[PBE0-D3(BJ)//ωB97X-D3(BJ)] ZrI⁻ + Cl dissociation channel of electron attachment to an isolated ZrClI molecule (remark: not checked against measurements): thermochemical threshold energy at 0 K = 4.18 eV
[PBE0-D3(BJ)//ωB97X-D3(BJ)] gas-phase dissociative ionization e⁻ + CrO2H(OiPr) → Cr(O)H(OiPr) + O⁺ + 2 e⁻ (remark: not checked against measurements; the double hybrid and the other functionals disagree): thermochemical threshold energy at 0 K = 18.19 eV
[B2GP-PLYP-D3(BJ)//ωB97X-D3(BJ)] the gas-phase dissociative ionization e⁻ + C2F3Br → CF2CBr⁺ + F + 2 e⁻, parent molecule: bromotrifluoroethylene (remark: this method's mean absolute error is over its lab check's limit; a ground state's spin is unsure): thermochemical threshold energy at 0 K = 14.14 eV
[ωB97M-V//ωB97X-D3(BJ)] gas-phase dissociative electron attachment e⁻ + SiH3(OSiMe3) → SiH2(OSiMe3) + H⁻ (remark: not checked against measurements): thermochemical threshold energy at 0 K = 3.20 eV
[B2GP-PLYP-D3(BJ)//ωB97X-D3(BJ)] reaction IrI(CO)(g) + e⁻ → IrI⁻(g) + CO⁺(g) + e⁻ (remark: not checked against measurements; a ground state's spin is unsure): thermochemical threshold energy at 0 K = 14.62 eV
[PBE0-D3(BJ)//ωB97X-D3(BJ)] the gas-phase dissociative ionization e⁻ + Zr(NHMe)(OMe)3 → Zr(OMe)3⁺ + NHMe + 2 e⁻ (remark: not checked against measurements): thermochemical threshold energy at 0 K = 9.60 eV
[r2SCAN-D4//ωB97X-D3(BJ)] gas-phase dissociative electron attachment e⁻ + CoMe(CO)3 → CoMe(CO)2⁻ + CO (remark: not checked against measurements; the double hybrid and the other functionals disagree; a ground state's spin is unsure): thermochemical threshold energy at 0 K = -0.06 eV
[PBE0-D3(BJ)//ωB97X-D3(BJ)] the gas-phase dissociative electron attachment e⁻ + AlMe(OH)2 → AlMe(OH)⁻ + OH (remark: not checked against measurements): thermochemical threshold energy at 0 K = 4.35 eV
[ωB97M-V//ωB97X-D3(BJ)] dissociative attachment process e + SF5Br → Br⁻ + SF5 in the gas phase (remark: not checked against measurements): thermochemical threshold energy at 0 K = -1.41 eV
[B2GP-PLYP-D3(BJ)//ωB97X-D3(BJ)] gas-phase dissociative electron attachment e⁻ + MoCp2(OH)2 → MoCp(OH)2⁻ + Cp (remark: not checked against measurements): thermochemical threshold energy at 0 K = 1.98 eV
[B2GP-PLYP-D3(BJ)//ωB97X-D3(BJ)] gas-phase electron-impact dissociative ionization W(O)H2 + e⁻ → O⁺ + WH2 + 2e⁻ (remark: not checked against measurements): thermochemical threshold energy at 0 K = 21.48 eV
[B2GP-PLYP-D3(BJ)//ωB97X-D3(BJ)] gas-phase ion-pair dissociation e⁻ + SiH3(NiPr2) → SiH2(NiPr2)⁺ + H⁻ + e⁻ (remark: not checked against measurements): thermochemical threshold energy at 0 K = 9.08 eV
[B2GP-PLYP-D3(BJ)//ωB97X-D3(BJ)] the gas-phase dissociative electron attachment e⁻ + BCl3(PH3) → BCl3⁻ + PH3 (remark: not checked against measurements): thermochemical threshold energy at 0 K = -0.20 eV
[r2SCAN-D4//ωB97X-D3(BJ)] gas-phase ion-pair dissociation e⁻ + AlCl(NH2) → Al(NH2)⁺ + Cl⁻ + e⁻ (remark: not checked against measurements): thermochemical threshold energy at 0 K = 8.26 eV
[ωB97M-V//ωB97X-D3(BJ)] the gas-phase ion-pair formation e⁻ + SiMe3(NHtBu) → SiMe2(NHtBu)⁺ + CH3⁻ + e⁻ (remark: not checked against measurements): thermochemical threshold energy at 0 K = 9.20 eV
[CCSD(T)//ωB97X-D3(BJ)] the gas-phase dissociative ionization e⁻ + Si(allyl)F3 → Si(allyl)F2⁺ + F + 2 e⁻ (remark: not checked against measurements): thermochemical threshold energy at 0 K = 14.29 eV